compound  system  theory  remark  d(Ge–Si) at the TS (bond formed) [Å]  d(H–Si) at the TS (bond formed) [Å]  d(Ge–H) at the TS (bond cleaved) [Å]  lower bound on the magnitude of the imaginary frequency at the transition state [cm-1]
otherwise H-covered Si(001)-2×1  reaction GeH3C4H9(g) → GeH2C4H9* + H* (dissociative adsorption) at neighbouring atoms of two dimers in one row (bare Si and bare Si), 2.36 nm² cell  r2SCAN+rVV10  the saddle may be that of another motion  3.42  1.72  1.72  41